Computed values

According to r2SCAN+rVV10, Ba2Hf3Se8 in C2/m has a field gradient Vzz (Ba) of -10.5 ×10²¹ V/m², a field gradient's asymmetry (Ba) of 0.09, a quadrupole coupling size (Ba) of 59.9 MHz and a highest NQR line (Ba) of 30.0 MHz.